DFT results

Calculations on In4Al2AsPSb4 [C2, monoclinic] with SG4 yield a polycrystalline shear modulus in the Voigt-Reuss-Hill approximation of 23.47 GPa, an isotropic Young's modulus in the Voigt–Reuss–Hill (VRH) scheme of 61.23 GPa, a maximum zone-centre vibrational frequency of the computational cell of 343.1 cm⁻¹, a Poisson's ratio (Voigt–Reuss–Hill average) of 0.304, an empirical Vickers hardness estimate of 3.545 GPa and a v_L (polycrystal) of 4.023 km/s.